Compound  Symmetry  Case  Functional  Remark  Result
4H-silicon carbide  -  complex formed by a carbon antisite on the silicon site and a titanium dopant on a silicon site, 4H polytype, charge -1, C1 symmetry, local vibrational mode: the 4th highest of 5, mostly of atoms other than the defect's C, in a phonon gap  r2SCAN  -  E_kin(atom)/E_kin(mode) for one C at 1.60 Å from the defect C 0.18; E_kin(atom)/E_kin(mode) for one C at 1.69 Å from the defect C 0.16; squared amplitude of the normalized mass-weighted eigenvector on a nearby C atom (larger value of 2 such atoms) 0.14; squared amplitude of the normalized mass-weighted eigenvector on a nearby C atom (smaller value of 2 such atoms) 0.12; E_kin(atom)/E_kin(mode) for one C at 1.66 Å from the defect C 0.08; fraction of the mode's kinetic energy on a nearby Ti atom 0.04
hexagonal gallium(III) nitride  -  boron dopant on a gallium site, charge +1, C3v symmetry, local vibrational mode: the 3rd highest of 6, mostly of atoms other than the defect's B, in a phonon gap  r2SCAN  -  fraction of the mode's kinetic energy on an N atom 1.53 Å from the defect's B (larger fraction of 2 such atoms) 0.32; KE(N)/KE(mode) for N at 1.53 Å from defect B (lower ratio of 2 such atoms) 0.30; fraction of the mode's kinetic energy on one N atom 1.54 Å from the defect B atom 0.30
orthorhombic HfO2 (hafnia)  Pca2_1  complex formed by an aluminum dopant on a hafnium site and a silicon dopant on a hafnium site, charge -1, C1 symmetry, local vibrational mode: the 3rd highest of 3  r2SCAN  may lie within the host's longitudinal optical band  kinetic energy distribution (KED) fraction for the Si atom in the defect 0.39; fraction of the mode's kinetic energy on one O atom 1.67 Å from the defect Si atom 0.32; fraction of the mode's kinetic energy on one O atom 1.68 Å from the defect Si atom 0.10; fraction of the mode's kinetic energy on one O atom 1.66 Å from the defect Si atom 0.03
cubic yttria  Ia-3  complex formed by a silicon dopant on an yttrium site and a vacant oxygen site, charge -1, C1 symmetry, local vibrational mode: the 2nd highest of 2  r2SCAN  -  fraction of the mode's kinetic energy on an O atom 1.73 Å from the defect's Si (larger fraction of 2 such atoms) 0.33; KE(O)/KE(mode) for O at 1.73 Å from defect Si (lower ratio of 2 such atoms) 0.31; kinetic energy distribution (KED) fraction for the Si atom in the defect 0.22; vibration angle of the defect's Si atom from a ⟨111⟩ direction 10 °
zinc-blende GaAs  F-43m  Si on Ga's site next to a vacancy of Ga, charge -2, Cs symmetry, local vibrational mode: the highest of 3  r2SCAN  -  kinetic energy distribution (KED) fraction for the Si atom in the defect 0.82; fraction of the mode's kinetic energy on one As atom 2.36 Å from the defect Si atom 0.10; fraction of the mode's kinetic energy on one As atom 2.40 Å from the defect Si atom 0.05; vibration angle of the defect's Si atom from a ⟨110⟩ direction 8 °
zincblende indium(III) phosphide  -  complex formed by a beryllium dopant on an indium site and a nitrogen dopant on a phosphorus site, charge +2, Cs symmetry, local vibrational mode: the 2nd highest of 9 found about its light atoms  r2SCAN  -  kinetic energy distribution (KED) fraction for the Be atom in the defect 0.43; kinetic energy distribution (KED) fraction for the N atom in the defect 0.29; kinetic energy distribution (KED) fraction for one phosphorus atom 1.62 Å from the defect's nitrogen 0.28; vibration angle of the defect's Be atom from a ⟨100⟩ direction 21 °